DFT results

Formula	Symmetry	Theory	Shear modulus [GPa]	Young's modulus [GPa]	Poisson ratio	Density [g/cm³]	Hydrostatic bulk modulus [GPa]	Universal anisotropy index	expt.
RhTiTe4	C2/m	r²SCAN+rVV10	15.1	38.9	0.29	6.87	28.1	1.3	-
SrPtAuAl5	Imm2	r2SCAN	55.4	138	0.24	6.63	89.6	0.06	-
La3PdPt2Sn3	P-62m	r2SCAN	42.7	112	0.31	9.77	95.2	0.10	-
Sr2In3Bi2	C2/m	r²SCAN+rVV10	8.4	23.4	0.39	7.02	36.2	3.5	-
Pt2FeAl	I4/mmm	r2SCAN	86.9	229	0.32	13.9	213	0.44	-
La2Rh4Ge3P	P-4m2	r2SCAN	56.2	149	0.33	8.52	142	0.09	-
Ca2FeRhO6	P-1	r²SCAN+U	64.1	171	0.33	4.92	170	0.49	-
Sr3Ga2N4	Pnna	r2SCAN	44.3	114	0.29	5.24	88.2	0.37	density = 5.204 g/cm³ (orthorhombic, X-ray density)
Ba2Ag2SeSF2	P4mm	r2SCAN	25.5	66.3	0.30	6.09	54.9	0.55	-
CdSb-type ZnAs	-	r2SCAN	44.4	111	0.25	6.00	72.5	0.24	-
LaPdSb	P63mc	r²SCAN+rVV10	36.6	96.1	0.31	8.09	80.8	0.32	-
Co2MnAl	P4/mmm	r2SCAN	121	302	0.24	7.30	196	0.87	-